{"formula": "ZrPtGe2 (zirconium platinum germanide)", "sg": "Pmn2_1, #31", "case": "point defect Vac_Pt^{×}, 32-atom simulation cell", "xc": "DFT-r2SCAN", "density of states within about 0.4 eV of the Fermi energy [states/eV per atom]": 0.357}
{"formula": "Ga4In2P3Sb3", "sg": "Pmm2, #25", "xc": "WC", "density of states within about 0.4 eV of the Fermi energy [states/eV per atom]": 0.045}
{"formula": "WSiC2", "sg": "P3m1, #156", "xc": "r²SCAN+rVV10", "density of states within about 0.4 eV of the Fermi energy [states/eV per atom]": 0.325}
{"formula": "Ti2NbTa2C5", "sg": "Cm", "case": "neutral Ti-on-Ta antisite (site 1 of 2), 30-atom cell", "xc": "DFT-PBE", "density of states within about 0.4 eV of the Fermi energy [states/eV per atom]": 0.309}
{"formula": "TiNbSi4 (titanium niobium silicide)", "sg": "F222, #22", "case": "point defect Zr_Ti, x_Zr = 25%", "xc": "DFT (LDA)", "density of states within about 0.4 eV of the Fermi energy [states/eV per atom]": 0.286}
{"formula": "half-Heusler MnIrSb", "case": "point defect Ir_Mn^{×}, 24-atom simulation cell", "xc": "DFT-PBEsol", "density of states within about 0.4 eV of the Fermi energy [states/eV per atom]": 0.490, "near-E_F spin polarization [%]": 41.19, "total spin moment per cell [μB]": 24.56, "largest local magnetic moment (spin contribution) [μB]": 3.417}
{"formula": "HfZr3NbN5 (hafnium zirconium niobium nitride)", "sg": "Cm, #8", "case": "point defect Vac_N^{×} (next to 1 Hf and 5 Zr), 30-atom simulation cell", "xc": "DFT-PBEsol", "density of states within about 0.4 eV of the Fermi energy [states/eV per atom]": 0.358}
{"formula": "Li-Rh-Pt-Ga compound Li2RhPtGa4", "sg": "R-3m, #166", "case": "point defect Pd_Rh, +2% biaxial strain in the (0001) plane (cubic {111}), 25% Pd substitution", "xc": "rev-vdW-DF2", "density of states within about 0.4 eV of the Fermi energy [states/eV per atom]": 0.306}